DFT results

Formula, Space group, Case, Functional, Remark, Result
otherwise clean Si(001)-2×1 at ε∥ = +1.5%, -, "reaction SiH2Cl* → SiHCl* + H* (decomposition of an adsorbed fragment; the group's H moves to a surface Si atom that is two bonds from its site) at the two atoms of one dimer (Si-SiH2Cl and Si-Cl), 2.44 nm² slab cell", HSE06-D3(BJ)//r2SCAN+rVV10, "not checked against measurements; a bare dimer is flat rather than buckled in some state; a ligand bridges two atoms, which the equation doesn't show; a state may be no true minimum; its electronic state is in doubt; on this stretched face a flat dimer may be lower; the reference surface relaxed to a lower form", reaction energy 0.23 eV
"bare ZrN(100) following chlorine adsorption, 4.8 × 10¹⁴ cm⁻² Cl added", -, "reaction Cl(g) → Cl(surface), lateral cell area of 0.84 nm²", rev-vdW-DF2//r2SCAN+rVV10, not checked against measurements, mean reaction energy (from zero up to this coverage) -4.35 eV
YAG (Y3Al5O12), Ia-3d, interstitial K, r2SCAN meta-GGA, -, "distance from the K atom to its nearest neighbour, O (charge +1) 2.17 Å"
wurtzite aluminum nitride, P63mc, "aluminum-site molybdenum (Mo_Al), charge -1, spin 2, about C1 symmetry, nucleus: Al with 4 N at 1.86 to 1.91 Å, 3.17 Å from the atom with the most spin", HSE06 hybrid DFT, "the sign means little, as η is near 1", quadrupole coupling eQVzz/h of ²⁷Al -3.56 MHz; field-gradient asymmetry η 0.96